{"compound": "single sodium adatom on a bare MgO(100) surface", "method": "r2SCAN+rVV10", "shortest distance to an O atom at the most stable adsorption site [angstrom]": 2.45, "Δz from the clean surface's topmost atom, at the most stable binding site [angstrom]": 2.56, "Bader partial charge at the energetically preferred site [e]": 0.22, "adatom spin moment magnitude (Hirshfeld) at the preferred adsorption site [μB]": 0.63}
{"compound": "isolated In atom on the clean (10-10) surface of wurtzite-phase ZnO", "method": "r2SCAN+rVV10", "remark": "may depend on the cell and k-mesh", "shortest distance to an O atom at the most stable adsorption site [angstrom]": 2.30, "Δz from the clean surface's topmost atom, at the most stable binding site [angstrom]": 1.80, "Bader partial charge at the energetically preferred site [e]": 0.74, "adatom spin moment magnitude (Hirshfeld) at the preferred adsorption site [μB]": 0.03}